Simulation summary

Formula & Symmetry & System & Functional & Remark & Result \\
\hline
GeSi4C5 & P3m1 & - & PBE+D3 & - & hole effective mass (harmonic mean over directions) 0.574 m₀ \\
SnCdSSe & R3m & - & DFT (PBE) & - & hole effective mass (harmonic mean over directions) 0.481 m₀ \\
Al4P3As & Cm & -2.4% uniaxial strain along [010] & revPBE & - & hole effective mass (harmonic mean over directions) 0.329 m₀ \\
Al1 Na3 P2 & C2/c & (001) plane strained biaxially by -4.5%, remaining dimensions unchanged & DFT (PBEsol) & doubtful: it relaxed to a cell whose proportions differ from the given one's by over 8% & hole effective mass (harmonic mean over directions) 1.401 m₀; strain energy 22.70 meV atom⁻¹; average in-plane stress (σ_xx + σ_yy)/2 (tensile > 0) -3.569 GPa \\
Fe1 Ga3 & P4₂/mnm & - & LAK & - & hole effective mass (harmonic mean over directions) 1.946 m₀ \\
cubic BaTiO₃ & Pm3̄m & - & vdW-DF-cx & doubtful & hole effective mass (harmonic mean over directions) 1.119 m₀ \\
Ge5 Si4 Sn1 & I4̄ & -1.6% uniaxial deformation along [001] & r2SCAN meta-GGA & - & hole effective mass (harmonic mean over directions) 0.150 m₀; strain energy 2.030 meV atom⁻¹; uniaxial stress (tension positive) -1.712 GPa \\
O12 Pb2 Sn1 Sr2 Ti2 Zr1 & I4mm & (110) plane strained biaxially by -3%, remaining dimensions unchanged & DFT (PBEsol) & doubtful & hole effective mass (harmonic mean over directions) 1.496 m₀ \\